Simulation summary

Formula	System	Method	Remark	Result
thermal ALD of CuAl on Al/Cu-terminated η2-CuAl(001) (axes b < c < a) from Cu(acac)2, then AlI3, then H2	doses: 10 Pa for 2 s then 100 Pa for 10 s then 100 Pa for 10 s, with 5 s purges, acac: acetylacetonate	a mean-field microkinetic model on rev-vdW-DF2 (worse than guessing on published processes)	this model missed its lab check; growth from the precursor alone may be false; the precursor already loosens a ligand as it lands; the model has no sink for the precursor's carbon, so any that stays limits growth; saturation is unsure, as dense layers rebuild the surface; no growth of CuAl, with solid Al2O3 favoured; that may be false, as this functional puts deposition too far uphill	net Al GPC at 100 °C 0.00 atoms/nm²; net Cu GPC at 100 °C 0.00 atoms/nm²; net Al GPC at 200 °C 0.00 atoms/nm²; net Cu GPC at 200 °C 0.00 atoms/nm²
thermal ALD of Ni2Al3 on Al-terminated Ni2Al3(10-11) from Ni(CH2CHCH2)2, then Al(CH3CH(CH2)CH3)3	doses: 10 Pa for 2 s then 100 Pa for 10 s, with 5 s purges	a mean-field microkinetic model on r²SCAN+rVV10//rev-vdW-DF2 (worse than guessing on published processes)	this model missed its lab check; growth from the precursor alone may be false; the precursor already loosens a ligand as it lands; the model has no sink for the precursor's carbon, so any that stays limits growth; no growth of Ni2Al3, with solid C favoured; that may be false, as this functional puts deposition too far uphill; the co-reactant alone keeps depositing its own metal; not yet steady; a gap in growth may be false, as a full layer can jam in the model	net Al GPC at 200 °C 0.00 atoms/nm²; net Ni GPC at 200 °C 0.043 atoms/nm²
thermal ALD of CuAl2 on Al/Cu-terminated θ-CuAl2(101) from [Cu(iPr-amd)]2, then Al(CH3CH(CH2)CH3)3	doses: 10 Pa for 2 s then 100 Pa for 10 s, with 5 s purges, iPr-amd: N,N'-diisopropylacetamidinate	a mean-field microkinetic model on r²SCAN+rVV10//rev-vdW-DF2 (worse than guessing on published processes)	this model missed its lab check; growth from the precursor alone may be false; the precursor already loosens a ligand as it lands; the model has no sink for the precursor's carbon, so any that stays limits growth; saturation is unsure, as dense layers rebuild the surface; the cycles deposit an excess of the co-reactant's metal, with solid AlN favoured; the co-reactant alone keeps depositing its own metal; not yet steady	net Al GPC at 300 °C 2900 atoms/nm²; net Cu GPC at 300 °C 0.045 atoms/nm²
thermal ALD of RhAl on Al/Rh-terminated RhAl(110) from Rh(acac)(CO)2, then Al(CH3CH(CH2)CH3)3	doses: 10 Pa for 2 s then 100 Pa for 10 s, with 5 s purges, acac: acetylacetonate	a mean-field microkinetic model on RPBE//rev-vdW-DF2 (worse than guessing on published processes)	this model missed its lab check; the model has no sink for the precursor's carbon, so any that stays limits growth; saturation is unsure, as dense layers rebuild the surface; no growth of RhAl, with solid Al2O3 favoured; that may be false, as this functional puts deposition too far uphill	net Al GPC at 200 °C 0.00 atoms/nm²; net Rh GPC at 200 °C 0.0077 atoms/nm²; net Al GPC at 300 °C 0.00 atoms/nm²; net Rh GPC at 300 °C 0.0085 atoms/nm²